α-Li2MnSnS4 was studied in r2SCAN and HSE06 (remark: signs depend on the cell's orientation), where its piezoelectric coefficient d15 equals 9.4 pC/N, its piezoelectric coefficient d24 equals 7.5 pC/N, its piezoelectric coefficient d31 equals 3.4 pC/N, its piezoelectric coefficient d32 equals 4.4 pC/N and its piezoelectric coefficient d33 equals -7.2 pC/N.
orthorhombic Ba5(BO3)3Br (space group C222_1, no. 20) was studied in r2SCAN meta-GGA (remark: signs depend on the cell's orientation), where its piezoelectric coefficient d14 equals 1.7 pC/N, its piezoelectric coefficient d25 equals 21.9 pC/N and its piezoelectric coefficient d36 equals -7.9 pC/N.
Zn4Si2O7(OH)2·H2O (space group Imm2) was studied in r2SCAN meta-GGA (remark: signs depend on the cell's orientation), where its piezoelectric coefficient d15 equals 0.0 pC/N, its piezoelectric coefficient d24 equals 0.4 pC/N, its piezoelectric coefficient d31 equals 2.8 pC/N, its piezoelectric coefficient d32 equals 2.3 pC/N and its piezoelectric coefficient d33 equals -8.1 pC/N.
Within r2SCAN+U and HSE06, triclinic MnV(P2O7)2 (space group P1, no. 1) (remark: signs depend on the cell's orientation) is found to have a piezoelectric coefficient d21 of -0.4 pC/N, a piezoelectric coefficient d22 of -1.7 pC/N, a piezoelectric coefficient d23 of -0.2 pC/N, a piezoelectric coefficient d24 of -4.1 pC/N, a piezoelectric coefficient d25 of 1.4 pC/N and a piezoelectric coefficient d26 of 2.9 pC/N.
Within r2SCAN meta-GGA, BaSrZn2O2Te2 (space group P3m1) (remark: signs depend on the cell's orientation) is found to have a piezoelectric coefficient d15 of -13.8 pC/N, a piezoelectric coefficient d22 of 0.4 pC/N, a piezoelectric coefficient d31 of -0.6 pC/N and a piezoelectric coefficient d33 of -1.6 pC/N.
Within r2SCAN+rVV10 and r2SCAN, Ba2HoInSe5 (space group Cmc21) (remark: signs depend on the cell's orientation) is found to have a piezoelectric coefficient d15 of 1.3 pC/N, a piezoelectric coefficient d24 of 6.0 pC/N, a piezoelectric coefficient d31 of -1.0 pC/N, a piezoelectric coefficient d32 of 5.7 pC/N and a piezoelectric coefficient d33 of -1.0 pC/N.
Within r2SCAN meta-GGA, 6H-zinc sulfide (space group P6_3mc, no. 186) (remark: signs depend on the cell's orientation) is found to have a piezoelectric coefficient d15 of -2.8 pC/N, a piezoelectric coefficient d31 of -0.9 pC/N and a piezoelectric coefficient d33 of 1.6 pC/N.
Within r2SCAN meta-GGA, Sr6Sc2Al4O15 (space group C2) (remark: signs depend on the cell's orientation) is found to have a piezoelectric coefficient d34 of 1.2 pC/N and a piezoelectric coefficient d36 of 1.8 pC/N.